Calculated properties

Crystal & Symmetry & Case & Method & Remark & Electron band mass [m₀] \\
\hline
cubic IrZrLiSi & F$\bar{4}$3m, No. 216 & - & TM & - & 0.46 \\
trigonal Sr$_3$SSe$_2$ & P$\bar{3}$m1, No. 164 & - & TASK & - & 0.41 \\
monoclinic ScK$_2$SbS$_4$ & P2/m, No. 10 & - & DFT (r2SCAN) & - & 0.90 \\
trigonal AlPSiSe & P3m1, No. 156 & - & DFT (LDA) & doubtful & 0.33 \\
rhombohedral Zn$_3$Pb$_2$S$_2$Se$_3$ & R3m, No. 160 & - & DFT (r2SCAN) & - & 0.77 \\
cubic LiRbSeO$_4$ & F$\bar{4}$3m, No. 216 & - & DFT (PBEsol) & - & 0.68 \\
BeCd3Se4 & I-42m & - & DFT (r2SCAN) & - & 0.13 \\
Sn3Ge2S10 & P-3m1 & - & r2SCAN+rVV10 & - & 0.55 \\
tetragonal ordered Ba$_{0.25}$Sr$_{0.75}$S & P4/mmm, No. 123 & - & DFT (r2SCAN) & doubtful & 0.44 \\
tetragonal Na$_2$CsSbSe$_4$ & I$\bar{4}$2m, No. 121 & - & SOGGA11 & - & 1.45 \\
rhombohedral Cd$_5$BeTe$_6$ & R3, No. 146 & - & GLLB-SC & - & 0.11 \\
tetragonal AgRaSF & P4/nmm, No. 129 & - & HISS & - & 0.31 \\
cubic TiZn$_6$O$_8$ & Fm$\bar{3}$m, No. 225 & - & PBEsol+U & - & 0.24 \\
orthorhombic GaInAlAsP$_2$ & C222$_1$, No. 20 & - & DFT (PBEsol) & - & 0.11 \\
tetragonal BaLi$_4$N$_2$ & I4$_1$/amd, No. 141 & - & DFT (PBEsol) & - & 0.30 \\
orthorhombic VNa$_3$S$_2$Se$_2$ & Cmm2, No. 35 & - & DFT (r2SCAN) & - & 3.03 \\
orthorhombic Cu$_2$SiTe$_3$ & Cmc2$_1$, No. 36 & - & DFT (PBEsol) & doubtful: the gap is so narrow that the bands may be inverted & 0.34 \\
CsRbLi2Mg2O4 & Cm & - & r2SCAN+D3(BJ)-ATM & - & 0.43 \\
tetragonal Hg$_4$ZnSe$_4$Te & I$\bar{4}$m2, No. 119 & - & HISS & - & 0.04 \\
ScSbCr2O6 & R3 & - & DFT (PBEsol) & not the ground state; doubtful & 2.48 \\
ZnAl2HfO6 & R3 & - & HLE17 & - & 0.63 \\
tetragonal ZnSr$_2$Se$_2$F$_2$ & P$\bar{4}$m2, No. 115 & - & DFT (PBEsol) & - & 0.26 \\
triclinic Bi$_2$Sb$_4$O$_8$S & P$\bar{1}$, No. 2 & - & DFT (LDA) & - & 0.54 \\
orthorhombic Ca$_3$SSe$_2$ & Immm, No. 71 & - & DFT (PBEsol) & doubtful & 0.38 \\
rhombohedral BiLa$_6$AsO$_{12}$ & R$\bar{3}$, No. 148 & - & SCAN+rVV10 & - & 1.92 \\
BaB2SiO6 & R-3 & - & TM & - & 1.16 \\
monoclinic Hf$_2$ZrS$_2$Se$_4$ & C2, No. 5 & - & rVV10 & doubtful & 0.55 \\
tetragonal AuNaS$_2$ & P4/mbm, No. 127 & - & DFT (PBEsol) & - & 0.63 \\
hexagonal CaSiTeO$_6$ & P$\bar{6}$c2, No. 188 & - & DFT (PBEsol) & - & 0.56 \\
orthorhombic VLi$_3$Se$_2$Te$_2$ & Cmm2, No. 35 & - & HISS & - & 2.03 \\
rhombohedral Mg$_4$BeS$_4$Te & R3m, No. 160 & - & r2SCAN+D4 & - & 0.28 \\
tetragonal Al$_2$GaYN$_4$ & P$\bar{4}$2m, No. 111 & on the lattice of InGaAl2N4 & DFT (PBEsol) & - & 0.25 \\